{"formula": "TaWMo2S8", "sg": "P-6m2, no. 187", "case": "neutral antisite S on the Mo sublattice, 36-atom cell", "xc": "DFT-LDA", "density of states within about 0.4 eV of the Fermi level [states/eV per atom]": 0.285}